Computed values

ZrCu2Ag in Fm-3m by PBEsol -> density of states within about 0.2 eV of the Fermi level 0.695 states/eV per atom, mean Fermi velocity 4.256 10⁵ m/s, shear modulus (Hill average) 41.45 GPa, Young's modulus (Hill average) 113.2 GPa, elastic constant C11 164.0 GPa, elastic constant C12 128.6 GPa
HfNbCN in R3m by SCAN (remark: doubtful: it includes the strain energy of another functional's geometry) -> formation energy -1.2 eV per atom